low-density amorphous InGaZnO₄ (5.24 g/cm³), O vacancy (charge +1; the missing O was bonded to 2 In and 2 Zn; nearest metals In at 1.8 Å, In at 2.1 Å, Zn at 2.2 Å, Zn at 2.3 Å and Ga at 3.4 Å); r2SCAN (remark: not checked against measurements; a learned potential made the glass; this form is never the stable one in HSE06); standard deviation σ of the entire In, Ga and H hyperfine pattern in ESR 333.2 mT; standard deviation σ of the entire In, Ga and H hyperfine pattern in ESR after removing the nucleus with the largest contribution 18.9 mT; spin-density participation ratio normalised to a cell of about 170 atoms 0.045